Q: What does rev-vdW-DF2//r2SCAN+rVV10 give for the reaction N-H* + Ti(OiPr)4 → N-Ti(OiPr)3* + iPrOH (first ligand exchange) on TiN(111) with a full monolayer of NH in the next-layer N positions (lateral cell area of 0.93 nm²) (remark: r2SCAN+rVV10 missed its lab check on barriers; a higher saddle may lie on the way; crowded by its periodic images)?
A: The E_a (relative to the adsorbed state) is 0.91 eV, the apparent barrier referenced to separated reactants is -0.24 eV and the E_a,rev (from adsorbed products) is 0.00 eV.

Task: estimate the optB88-vdW//rev-vdW-DF2 result for the reaction SiClCH3* → SiCH3* + Cl* on Si/Ti-terminated C54-TiSi2(131) (axes a < b < c) (remark: the same calculation in rev-vdW-DF2 missed its lab check).
Answer: activation barrier relative to the adsorbed reactant 0.03 eV

Task: estimate the DFT-HSE06 result for La on Hf's site next to Zr on Hf's site in monoclinic HfO2 in P21/c (charge +2, spin 3/2, about C1 symmetry, nucleus: Zr with 7 O at 2.05 to 2.19 Å, part of the defect, 7.86 Å from the atom with the most spin) (remark: the isotropic part is numerically unsure by about 3 MHz; the isotropic part lacks core polarization).
Answer: ⁹¹Zr isotropic hyperfine coupling constant 4.59 MHz

Task: estimate the DD-PBE0 on HSE06 geometries result for the Fe_Ga-Ge_Ga associate in monoclinic Ga2O3 (charge 0, spin 2, on the Ga site with 4 O at a mean 1.84 Å and the Ga site with 6 O at a mean 2.00 Å, about C1 symmetry, nucleus: O with 1 Ge at 1.73 Å, 1 Ga at 1.97 Å and 1 Fe at 2.13 Å, 2.13 Å from the atom with the most spin).
Answer: isotropic ¹⁷O HFCC -11.6 MHz, anisotropic ¹⁷O hyperfine coupling constant b (A∥ = a + 2b) -1.57 MHz, C_Q(¹⁷O) -6.59 MHz and site spin magnetisation (Voronoi-cell integration) 0.036 electrons

Task: estimate the ωB97M-V/SMD//B3LYP-D4 result for the aqueous cleavage of the Si-O bond of SiF3-OAl(OH)3⁻ (a cluster model of a silicate of Al) by acid hydrolysis with H3O⁺ (3 further explicit waters, etchant at 1 mol/L, associative path) (remark: this method missed its lab check; includes the metal's uptake of water; the metal may hold too few waters; forms with a further bridge, which can be much lower, were left out).
Answer: E_elec(RC) rel. to isolated reactants -88.6 kJ/mol, electronic energy of the first transition structure (Si–O formation accompanied by H transfer) measured from the reactants at infinite separation -49.9 kJ/mol, first-intermediate (adduct) electronic energy relative to the free reactants -104.0 kJ/mol, electronic energy ΔE of the second TS (transfer of H) measured from the separated reactants -56.1 kJ/mol, E_elec rel. to isolated reactants (2nd intermediate, adduct) -80.7 kJ/mol and third-step (Si–O bond scission) transition-state electronic energy relative to the reactants at infinite separation -45.8 kJ/mol

Task: estimate the transition-state theory with Eckart tunneling on r2SCAN-D4//ωB97X-D3(BJ) result for the homogeneous gas reaction in which TaHCl4 and SiH4 swap ligands to yield TaH2Cl3 and SiH3Cl (remark: not checked against measurements).
Answer: log₁₀ of the second-order rate constant (cm³ molecule⁻¹ s⁻¹) in the infinite-pressure limit at 100 °C -26.4, log₁₀ of the second-order rate constant (cm³ molecule⁻¹ s⁻¹) in the infinite-pressure limit at 200 °C -23.7, log₁₀ of the second-order rate constant (cm³ molecule⁻¹ s⁻¹) in the infinite-pressure limit at 300 °C -21.9 and log₁₀ of the second-order rate constant (cm³ molecule⁻¹ s⁻¹) in the infinite-pressure limit at 400 °C -20.6

Q: What does LC-ωPBE-D3(BJ)/SMD//B3LYP-D4 give for the aqueous oxidation of the Ge-Si bond of GeH(SiH3)2-SiH3 (a cluster model of SiGe) by peracetic acid with HF (3 further explicit waters, etchant at 1 mol/L, its parts already together, one-step oxidation) (remark: this method missed its lab check; ωB97M-V's barriers for Ge and SiGe are far above those from measured etch rates)?
A: The ΔG‡ at 25 °C (maximum rise in G from the reactants or any prior minimum) is 132.6 kJ/mol and the log10 of the per-bond transition state theory rate in s⁻¹ at 25 °C with 1 M preformed etchant complex is -10.4.

Q: What does LC-ωPBE + transition-state theory with a kT/h prefactor give for a Si dangling bond (backed by two Si and one Ge, a centre of the Pb family) near the interface of SiO2 on Si0.5Ge0.5(001) strained to Si (0.9 Å into the Si0.5Ge0.5 from interface 1, total charge 0, reaction: Si• + HF → Si-F + H) (remark: one path at one site in one model; the released atom ends up bonded, not free; an end point may not be fully relaxed; more than one step, with one saddle converged; not checked against measurements)?
A: The log10(k_f/s⁻¹) with zero-point energy correction at 125 °C is -2.0 and the log10(k_f/s⁻¹) with zero-point energy correction at 400 °C is 4.3.

Q: What does DFT-r2SCAN give for an O atom (bonded to 1 Ga and 3 Zn at 1.89 to 2.25 Å) in amorphous gallium zinc oxide with an atomic Ga:Zn ratio of 1:5 (undefected host, quenched structure no. 3) (remark: such values missed their lab check; a learned potential made the glass; the sign means little, as η is near 1)?
A: The C_Q(¹⁷O) is -2.80 MHz and the quadrupole asymmetry parameter η is 0.93.

Q: What does DD-r2SCAN give for the Al_C-Si_C associate in C in Fd-3m, cubic (ground-state configuration in each charge state)?
A: The lowest principal value of the elastic dipole tensor for q = +1, E_F = E_VBM (positive = expansive) is 14.3 eV, the middle eigenvalue of the elastic dipole tensor, charge state +1, E_F at the valence band maximum (positive for lattice expansion) is 59.6 eV and the maximum principal elastic dipole, charge +1, E_F − E_VBM = 0 (positive for expansion) is 59.6 eV.

Q: What does DFT-PBEsol give for B diffusion along the Σ7 (321)[-111] symmetric tilt grain boundary in bcc W (remark: the same calculation in r2SCAN missed its lab check)?
A: The segregation energy relative to the most stable site in bulk W (negative = favourable) is -3.49 eV.

Task: estimate the DFT-r2SCAN result for an O atom (bonded to 3 In and 1 Ga at 2.06 to 2.32 Å) in amorphous indium gallium zinc oxide with an atomic ratio of In:Ga:Zn = 3:1:1 (undefected host, quenched structure no. 5) (remark: such values missed their lab check; a learned potential made the glass).
Answer: C_Q(¹⁷O) -1.37 MHz and quadrupole asymmetry parameter η 0.43

Q: What does DFT-r2SCAN give for an O atom (bonded to 2 Ga and 1 Zn; 2.75 Å from the defect) at an O vacancy holding one H (charge +1; as H on metal; the missing O was bonded to 2 Ga and 1 Zn; nearest metals Zn at 1.9 Å, Ga at 2.0 Å, Ga at 2.4 Å, Zn at 3.2 Å and Ga at 3.3 Å) in amorphous gallium zinc oxide with an atomic Ga:Zn ratio of 1:2 (remark: such values missed their lab check; a learned potential made the glass; the sign means little, as η is near 1)?
A: The C_Q(¹⁷O) is 5.62 MHz and the quadrupole asymmetry parameter η is 0.99.

Task: estimate the RPBE on r2SCAN geometries result for Nb on Al's site in Mo3Al in Pm-3n (remark: not checked against measurements).
Answer: solution energy of Nb relative to bulk Nb and bulk Al 1.56 eV

Q: What does r2SCAN+rVV10 give for a surface N atom (bonded to 2 H, N and Al; donating an H bond to N; 0.2 Å below the adsorbate-free surface's top heavy atom; one of 2 alike) beside reacted ClF3 (split into ClF2 (with no bond to the surface) and F (on H)) on NH2-terminated AlN(0001) with NH3 replacing NH2 on one in four of the top Al atoms (areal coverage of 1.00 per square nanometer) (remark: the slab has an unscreened polarization field; other products may be lower)?
A: The shortest N–H bond length is 1.01 Å, the max. N-H bond distance is 1.23 Å, the N–N bond length is 1.49 Å, the nitrogen–aluminum bond length is 1.95 Å and the H···acceptor distance of the hydrogen bond donated to N is 2.12 Å.

Task: estimate the TASK on r2SCAN geometries result for As-substituted InGaZnO4 (R3m, 11.1% of the Zn sublattice, 1.4×10²¹ cm⁻³) (crystal with Ga and Zn in separate layers, ordered array of neutral dopants, lattice fixed at undoped r2SCAN, site symmetry 1, no SOC) (remark: not checked against measurements; another form is close in energy, and other methods may prefer it).
Answer: Fermi energy measured from the bottom of the conduction band in the dopant-free host with as many added electrons and a uniform neutralizing background 1.261 eV

Task: estimate the rev-vdW-DF2 result for the elementary step OH* + * → H* + O* on Ir(211) with 9.1 O/nm² pre-adsorbed (lateral cell area: 1.09 nm²) (remark: this method missed its lab check on clean surfaces' barriers; the layer rearranges into a higher form than its reference, and a lower one may exist; the layer has a lower arrangement that the search missed; the search may have missed a lower arrangement of the layer).
Answer: activation barrier relative to the adsorbed reactant 1.28 eV

Task: estimate the DLPNO-CCSD(T)/CBS//B3LYP-D4 plus ωB97M-V/SMD solvation result for the aqueous reaction with reactants SiF3(SiH2CH3) and H2O and products SiH3(CH3) and SiF3(OH) (1 M undissociated species in pure water, implicit solvent only) (remark: checked against only a few measurements).
Answer: ΔG at 25 °C -118.6 kJ/mol

Q: What does rev-vdW-DF2 give for the band of the N-H stretch of weakly hydrogen-bonded NH bonded to two Si (3 modes per cell) at the reacting site before the step N-H* + HfCl4 → N-HfCl3* + HCl on β-Si3N4(0001) with 6.0 NH2 and 6.0 NH per nm² (1.5 nm² cell)?
A: The avg. bond length (stretching bonds) is 1.032 Å.

Q: What does HISS give for an O vacancy with added H near the interface of amorphous SiO2 on amorphous InGaZnO4 (model 2) (5.7 Å into the amorphous SiO2 from interface 1) (remark: one site in one model; a nearby site is lower; a lower state of another sort isn't counted; not checked against measurements)?
A: The energy required to remove the H atom to a free neutral atom at fixed defect charge 0 is 1.13 eV and the energy released on binding a free H atom, with the Fermi level at the conduction-band minimum of amorphous InGaZnO4 is 1.33 eV.

Task: estimate the r2SCAN ΔSCF on r2SCAN+rVV10 geometries result for a surface Ni atom (bonded to 4 Si, and to O of the adsorbate; 0.1 Å above the adsorbate-free surface's top heavy atom) beside intact adsorbed Si(OEt)4 on bare NiSi(010), in the setting Pnma, whose b is the shortest axis (coverage 0.44 per nm²) (remark: its lab check passed, but had no case like this; the thin slab distorts; the surface is metastable, as it has a lower form).
Answer: nickel 2p3/2 core-electron binding energy shift (ΔCEBE) from the same level in the substrate -0.84 eV, initial-state term of ΔE_B(Ni 2p3/2) relative to the substrate line -0.85 eV and screening component of the substrate-referenced nickel 2p3/2 binding-energy shift 0.01 eV

Task: estimate the r2SCAN+rVV10 result for a wurtzite Al0.67Sc0.33N(0001) film sandwiched between Ti-terminated TiN(111) electrodes under short-circuit conditions (8 cation planes thick, ordered alloy with zigzag chains of the rarer cation, rock-salt TiN strained to fit the film, abrupt single-domain model, with Sc in place of all the outermost cations at its top interface, polarized away from the top interface, planes counted from the interface that the polarization points away from) (remark: not checked against measurements; the electrode is strained by up to 5.6%).
Answer: out-of-plane component of the cation–anion relative polar displacement for cation layer 1 1.00 Å, out-of-plane component of the cation–anion relative polar displacement for cation layer 2 0.69 Å, out-of-plane component of the cation–anion relative polar displacement for cation layer 3 0.57 Å, out-of-plane component of the cation–anion relative polar displacement for cation layer 4 0.57 Å, out-of-plane component of the cation–anion relative polar displacement for cation layer 5 0.57 Å and out-of-plane component of the cation–anion relative polar displacement for cation layer 6 0.57 Å

Q: What does HSE06 on r2SCAN geometries give for an In atom (bonded to 6 O at 2.11 to 2.36 Å) in amorphous indium gallium oxide with an atomic In:Ga ratio of 2:1 (undefected host, quenched structure no. 4) (remark: such values missed their lab check, which had only other elements; a learned potential made the glass)?
A: The ¹¹⁵In NQCC (C_Q) is -111 MHz.

Task: estimate the DFT-HSE06 result for As substituting for Ga near the interface between Al2O3 and As-terminated GaAs(001) (GaAs side of interface 2, 5.2 Å in, lower (001) face of GaAs with As termination against Al2O3, 4 As first neighbours) (remark: one site in one model).
Answer: net spin polarization N↑ − N↓ in charge state +1 1 Bohr magnetons, shortest bond length of the As atom, to As, charge state +1 2.536 Å, atomic charge of As in the intrinsic atomic orbital basis, charge state +1 0.22 e and largest atomic Hirshfeld spin population, on As, charge state +1 0.17 Bohr magnetons

Task: estimate the HSE06+D3(BJ) result for a V_O defect in the vicinity of the interface between a-Al2O3 and the (001) surface of SnO (2.7 Å into the SnO from interface 1, total charge 0, reaction: the O vacancy + H2 → 2 H on its cations) (remark: one path at one site in one model; not checked against measurements).
Answer: forward reaction barrier 1.13 eV, barrier height for the reverse reaction 0.94 eV and reaction energy (negative = exothermic) 0.19 eV

Q: What does r2SCAN+rVV10 give for a Si dangling bond (backed by three Si, a centre of the Pb family) near the interface of model 3 of the SiO2/Si(001) interface (0.9 Å into the Si from interface 1, total charge 0, reaction: Si-H + H′2 → Si-H′ + HH′) (remark: one path at one site in one model; the same calculation in HSE06 missed its lab check)?
A: The initial-state energy relative to the isolated neutral passivated site and gas-phase H2 is -0.02 eV, the E(TS) w.r.t. isolated passivated site (q = 0) + gas-phase H2 is 2.54 eV and the relative energy of the final state (zero = neutral passivated site alone + H2 gas) is 0.10 eV.

Task: estimate the LC-ωPBE-D3(BJ)/SMD//B3LYP-D4 result for the splitting of the germanium model compound Ge(GeH3)3-GeH3 at the Ge-Ge bond by the NH2O⁻ anion in water (reactants plus 3 explicit H2O, etchant conc. 1 M, direct non-adduct route) (remark: this method missed its lab check; the change with temperature is unreliable; ωB97M-V's barriers for Ge and SiGe are far above those from measured etch rates).
Answer: lg(k/s⁻¹) per bond from Eyring theory at 80 °C and c(etchant) = 1 mol/L -9.6

Task: estimate the r2SCAN+rVV10//rev-vdW-DF2 result for the elementary step cyclo[CH2CH2CHCHCH2CHCHCH]* + O* -> cyclo[CH2CHCHCH2CHCHCHCH]* + OH* on the Rh(100) surface (remark: not checked against measurements).
Answer: reaction energy relative to isolated adsorbed species, without coadsorbate interactions -0.70 eV

Task: estimate the DFT-r2SCAN result for the Cd_Si defect in Mo3Si in Pm-3n, cubic.
Answer: QTAIM atomic charge q(Cd) -0.39 e, magnetic moment on the Cd atom 0 Bohr magnetons, Ω_rel 6.6 Å^3 and d_min(Cd-Mo) 2.79 Å

Q: What does DFT-HSE06 give for the Ca_Al-Ca_Al associate in α-Al2O3 (ground-state configuration in each charge state) (remark: the pair may not be bound; not checked against measurements)?
A: The trap level E_t − E_v (-2/-1) is 1.84 eV, the pressure dependence of the (-1/-2) level above E_V, d(E_T − E_V)/dP is 9 meV/GPa and the d(E_C − E_T)/dp, -1/-2 level is 43 meV/GPa.

Task: estimate the DFT-r2SCAN result for an In atom (bonded to 5 O and 1 H; to 5 O without the defect; 1.94 Å from the defect) at an O vacancy holding one H (charge -1; as H on metal; the missing O was bonded to 2 Ga; nearest metals Ga at 1.4 Å, Ga at 1.7 Å, Ga at 2.6 Å, In at 2.9 Å and In at 3.5 Å) in amorphous indium gallium oxide with an atomic In:Ga ratio of 1:2 (remark: such values missed their lab check, which had only other elements; a learned potential made the glass; metals trap two of the electrons, and in HSE06 such forms are almost never as stable as charge +1).
Answer: ¹¹⁵In NQCC (C_Q) -208 MHz and quadrupole asymmetry parameter η 0.79

Task: estimate the ωB97X-D3(BJ) result for the reactant complex of the gas-phase reaction MoO2(acac)2 + SiH3NHSiH3 → MoO2(N(SiH3)2)(acac) + Hacac (singlet; second reactant: a molecular model of an imide bridge; surface modeled: silicon nitride; Hacac: acetylacetone (enol), acac: acetylacetonate).
Answer: entropy relative to the separated reactants at 298 K and 1 bar -164.0 J/(mol K) and Hirshfeld fragment charge (first reactant) 0.10 e